Calculated properties

crystal	space group	system	functional	remark	result
CuO	P42/mmc	S incorporated on the O sublattice, 1 in 16	SevenNet-l3i5 (machine-learned potential)	-	energy of substitution 1.44 eV
HfZrS4	C2/m	freestanding sheet, 1 layer	HISS	-	ionization energy 7.50 eV
Y8Au4MgInGa2	P2/m	-	N12	doubtful: it includes the strain energy of another functional's geometry	enthalpy of formation -0.58 eV per atom
Sc3Au2Ga4	C2/m	Si incorporated on the Ga sublattice (next to 1 Au and 2 Ga), 1 in 16	HSE	-	average DOS within approximately ±0.4 eV of the Fermi level 0.346 states/eV per atom
AgAl3	P4/nmm	(100)-oriented surface, 7.2 Å film	HISS	doubtful	average DOS within approximately ±0.2 eV of the Fermi level 0.318 states/eV per atom
CsAgSiAs2	C2/m	neutral Ag vacancy, 30-atom cell, from the pure elements	r²SCAN	-	E_f 0.86 eV
YbNiC2	Amm2	neutral Yb vacancy, 32-atom cell, from the pure elements	DFT-LDA	doubtful: it includes the strain energy of another functional's geometry	E_f 4.61 eV
Cd2Zn3SSe4	C2	(100) surface, 18.2 Å film	HSE	-	average distance from each atom to its closest neighbor 2.432 Å; film thickness (nucleus to nucleus) 17.88 Å; separation of the closest pair of atoms 2.285 Å